Crystal & Space group & Case & Theory & Remark & Result \\
\hline
Ba$_{2}$SnTiO$_{6}$ & P4mm & - & LDA & doubtful: it includes the strain energy of another functional's geometry & E$_{form}$ -3.0 eV atom⁻¹ \\
ScSbGa$_{4}$Al$_{2}$N$_{8}$ & I$\bar{4}$m2 & - & PBE & - & calculated band-gap energy 0.0 eV \\
CdNiSe$_{2}$ & R3m & -0.8% (0001) biaxial strain & r2SCAN & - & average DOS within approximately ±0.2 eV of the Fermi level 0.441 states/eV per atom; avg. Fermi velocity v$_{F}$ 3.622 10⁵ m/s; spin polarization P close to the Fermi level -32.51 %; largest atomic spin magnetic moment 1.146 μ_B \\
Cu$_{2}$InGaS$_{4}$ & I$\bar{4}$ & -1% (001) biaxial strain & MACE-MPA-0+D3(BJ) (machine-learned potential) & - & cell volume per atom 20 Å^3/atom \\
TaW$_{3}$O$_{8}$ & Pmmm & -1.5% (100) biaxial strain & PBEsol & - & average DOS within approximately ±0.4 eV of the Fermi level 0.394 states/eV per atom; E$_{strain}$ 10.17 meV atom⁻¹; mean in-plane normal stress in the tension-positive convention -9.463 GPa \\
KI & Fm$\bar{3}$m & pressure: 1.5 GPa & LDA & - & hole effective mass (harmonic mean over directions) 0.758 m_e \\
Mg$_{3}$SeTe$_{2}$ & P3m1 & - & GW (G0W0 from PBE) & - & calculated direct gap E$_{g}$,dir 3.007 eV \\
Pb$_{4}$Sn$_{3}$Se$_{7}$ & R$\bar{3}$m & - & vdW-DF & doubtful & hole effective mass (harmonic mean over directions) 0.132 m_e \\
CuPb$_{3}$O$_{4}$ & Fmm2 & - & rev-vdW-DF2 & - & E$_{form}$ -1.1 eV atom⁻¹ \\
GaAlAsSb & P3m1 & under biaxial strain of +2% in the (0001) plane, other dimensions fixed & HSE06 & - & calculated band-gap energy 0.9 eV \\
Ta$_{2}$ZnSn & Pmmm & - & PET-OMAD-S (machine-learned potential) & without LO-TO splitting & highest Γ-point phonon frequency 206 cm-1 \\
CuAu-ordered GaP$_{0.5}$As$_{0.5}$ & - & under biaxial strain of -3% in the (001) plane, other dimensions fixed & GFN1-xTB (tight binding) & - & E$_{strain}$ 19.58 meV atom⁻¹; mean in-plane normal stress in the tension-positive convention -4.870 GPa \\
InAlO$_{3}$ & R32 & +2% (10$\bar{1}$0) biaxial strain & HSE06@PBE & - & calculated direct gap E$_{g}$,dir 4.318 eV \\
ordered W$_{0.5}$Mo$_{0.5}$N & Pmm2 & - & PBEsol & - & average DOS within approximately ±0.2 eV of the Fermi level 0.513 states/eV per atom; arithmetic mean of the Voigt and Reuss shear moduli 164.0 GPa; polycrystalline Young's modulus (Hill) 431.2 GPa \\
HfZrGe2O8 & I-4 & -3% biaxial strain in the (001) plane, other dimensions held & PBEsol & doubtful & hole effective mass (harmonic mean over directions) 1.347 m_e \\
AgInSn$_{2}$ & P$\bar{6}$m2 & - & AM05 & doubtful & average DOS within approximately ±0.2 eV of the Fermi level 0.441 states/eV per atom \\